DFT results

amorphous In-Ga-Zn-O (In:Ga:Zn = 5:1:6), In atom (neighbours O at 2.11, 2.12, 2.13, 2.15 and 2.25 Å; nearest metal Zn at 2.99 Å; 2.02 Å from the defect) at an O vacancy holding one H (charge 0; as H on metal; the missing O was bonded to 2 In and 2 Zn; nearest metals In at 1.8 Å, In at 2.0 Å, In at 2.5 Å, Zn at 2.5 Å and Zn at 2.8 Å); HSE06 on r2SCAN geometries (remark: a learned potential made the glass; it may ionize in a larger cell; this form is never the stable one in HSE06); net s spin on the atom (in its PAW sphere): 0.031 electrons; net p spin on the atom (in its PAW sphere): 0.031 electrons; net d spin on the atom (in its PAW sphere): 0.012 electrons
Ga$_{2}$O$_{3}$ (amorphous), O atom (neighbours Ga at 1.82 Å (which has 4 O), Ga at 1.85 Å (3 O), Ga at 2.18 Å (5 O); 2.17 Å from the defect) at an O vacancy holding one H (charge 0; as H on metal; the missing O was bonded to 3 Ga; nearest metals Ga at 2.2 Å, Ga at 2.4 Å, Ga at 2.6 Å, Ga at 3.1 Å and Ga at 3.3 Å); HSE06 on r2SCAN geometries (remark: a learned potential made the glass; this form is never the stable one in HSE06); net s spin on the atom (in its PAW sphere): 0.006 electrons; net p spin on the atom (in its PAW sphere): 0.048 electrons
InGaZnO$_{4}$ (amorphous, quench rate = 3 K/ps), In atom (neighbours O at 2.16, 2.20, 2.22, 2.23, 2.39 and 2.42 Å; nearest metal Ga at 3.15 Å; 2.05 Å from the defect) at an O vacancy (charge +1; the missing O was bonded to 1 In, 1 Ga and 1 Zn; nearest metals Ga at 1.9 Å, In at 2.1 Å, Zn at 2.2 Å, Ga at 3.6 Å and Ga at 3.7 Å); LAK on r2SCAN geometries (remark: a learned potential made the glass; this form is never the stable one in HSE06); net s spin on the atom (in its PAW sphere): 0.007 electrons; net p spin on the atom (in its PAW sphere): 0.005 electrons; net d spin on the atom (in its PAW sphere): 0.004 electrons
amorphous In-Ga-Zn-O (In:Ga:Zn = 1:1:2), O atom (neighbours Ga at 1.87 Å (which has 4 O), Zn at 1.92 Å (3 O), Zn at 2.03 Å (4 O), In at 2.52 Å (6 O); 3.32 Å from the defect) at an O vacancy (charge +1; the missing O was bonded to 2 In and 2 Zn; nearest metals Zn at 1.7 Å, In at 2.3 Å, In at 2.8 Å, Zn at 3.1 Å and Ga at 3.1 Å); r2SCAN meta-GGA (remark: a learned potential made the glass; it may ionize in a larger cell; this form is never the stable one in HSE06); net s spin on the atom (in its PAW sphere): 0.010 electrons; net p spin on the atom (in its PAW sphere): 0.070 electrons
a-GaZnO (Ga:Zn = 5:1), Ga atom (neighbours O at 1.87, 1.93, 1.97 and 2.01 Å; nearest metal Ga at 2.96 Å; 1.94 Å from the defect) with the most spin in its sphere at an O vacancy (charge +1; the missing O was bonded to 3 Ga; nearest metals Ga at 1.9 Å, Ga at 2.1 Å, Ga at 2.2 Å, Zn at 2.9 Å and Ga at 3.0 Å); LAK on r2SCAN geometries (remark: a learned potential made the glass; it may ionize in a larger cell; this form is never the stable one in HSE06); net s spin on the atom (in its PAW sphere): 0.094 electrons; net p spin on the atom (in its PAW sphere): 0.054 electrons; net d spin on the atom (in its PAW sphere): 0.007 electrons
amorphous In-Ga-Zn-O (In:Ga:Zn = 1:3:2), O atom (neighbours Ga at 1.85 Å (which has 4 O), Zn at 2.07 Å (5 O), In at 2.09 Å (5 O); 2.71 Å from the defect) at an O vacancy (charge +1; the missing O was bonded to 2 In, 1 Ga and 1 Zn; nearest metals In at 2.1 Å, Zn at 2.2 Å, In at 2.4 Å, Ga at 3.0 Å and Zn at 3.1 Å); LAK on r2SCAN geometries (remark: a learned potential made the glass; this form is never the stable one in HSE06); net s spin on the atom (in its PAW sphere): 0.009 electrons; net p spin on the atom (in its PAW sphere): 0.047 electrons
amorphous In-Ga-Zn-O (In:Ga:Zn = 2:1:2), In atom (neighbours O at 2.08, 2.11, 2.12 and 2.18 Å; H at 2.04 Å; nearest metal Zn at 2.97 Å; 2.04 Å from the defect) at interstitial H (charge 0; as H on metal; nearest metals Zn at 1.7 Å, In at 2.0 Å, Zn at 3.1 Å, In at 3.2 Å and Ga at 3.3 Å); HSE06 on r2SCAN geometries (remark: a learned potential made the glass; the structure isn't a minimum in HSE06; this form is never the stable one in HSE06); net s spin on the atom (in its PAW sphere): -0.008 electrons; net p spin on the atom (in its PAW sphere): 0.006 electrons; net d spin on the atom (in its PAW sphere): 0.017 electrons
amorphous Ga-Zn oxide (Ga:Zn = 2:1), Zn atom (neighbours O at 1.88, 1.90, 2.03 and 2.07 Å; nearest metal Zn at 2.86 Å; 2.54 Å from the defect) at an O vacancy (charge +1; the missing O was bonded to 2 Ga and 2 Zn; nearest metals Ga at 1.8 Å, Zn at 2.1 Å, Ga at 2.4 Å, Zn at 2.5 Å and Ga at 3.4 Å); HSE06 on r2SCAN geometries (remark: a learned potential made the glass; this form is never the stable one in HSE06); net s spin on the atom (in its PAW sphere): -0.002 electrons; net p spin on the atom (in its PAW sphere): -0.001 electrons; net d spin on the atom (in its PAW sphere): 0.004 electrons
a-InZnO (In:Zn = 1:2), In atom (neighbours O at 2.08, 2.08, 2.10 and 2.36 Å; H at 1.96 and 2.10 Å; nearest metal Zn at 2.96 Å; 1.91 Å from the defect) at an O vacancy holding two H (charge +1; as two H on metals; the missing O was bonded to 1 In and 3 Zn; nearest metals Zn at 1.7 Å, In at 1.9 Å, Zn at 2.2 Å, Zn at 2.7 Å and In at 3.2 Å); HSE06 on r2SCAN geometries (remark: a learned potential made the glass; this form is never the stable one in HSE06); net s spin on the atom (in its PAW sphere): -0.010 electrons; net p spin on the atom (in its PAW sphere): -0.005 electrons; net d spin on the atom (in its PAW sphere): 0.018 electrons
a-InGaO (In:Ga = 1:1), O atom (neighbours Ga at 1.86 Å (which has 4 O), In at 2.15 Å (5 O), In at 2.18 Å (4 O); 3.04 Å from the defect) at an O vacancy (charge +1; the missing O was bonded to 2 In and 1 Ga; nearest metals Ga at 1.7 Å, In at 1.9 Å, In at 2.7 Å, Ga at 3.1 Å and Ga at 3.2 Å); HSE06 on r2SCAN geometries (remark: a learned potential made the glass; this form is never the stable one in HSE06); net s spin on the atom (in its PAW sphere): 0.008 electrons; net p spin on the atom (in its PAW sphere): 0.087 electrons
amorphous In-Ga-Zn-O (In:Ga:Zn = 1:2:1), O atom (neighbours Zn at 1.92 Å (which has 4 O), In at 2.05 Å (5 O), In at 2.09 Å (5 O); 3.07 Å from the defect) at an O vacancy (charge +1; the missing O was bonded to 2 In, 1 Ga and 1 Zn; nearest metals Zn at 2.1 Å, In at 2.2 Å, In at 2.3 Å, Ga at 2.5 Å and In at 3.3 Å); HSE06 on r2SCAN geometries (remark: a learned potential made the glass; this form is never the stable one in HSE06); net s spin on the atom (in its PAW sphere): 0.005 electrons; net p spin on the atom (in its PAW sphere): 0.035 electrons
amorphous In-Ga-Zn oxide (In:Ga:Zn = 1:3:6), O atom (neighbours Ga at 1.79 Å (which has 3 O), Ga at 1.83 Å (4 O), Zn at 2.10 Å (5 O); 3.11 Å from the defect) at an O vacancy (charge +1; the missing O was bonded to 1 Ga and 3 Zn; nearest metals Zn at 2.1 Å, Zn at 2.2 Å, Zn at 2.5 Å, Ga at 2.5 Å and Ga at 3.1 Å); LAK on r2SCAN geometries (remark: a learned potential made the glass; this form is never the stable one in HSE06); net s spin on the atom (in its PAW sphere): 0.006 electrons; net p spin on the atom (in its PAW sphere): 0.066 electrons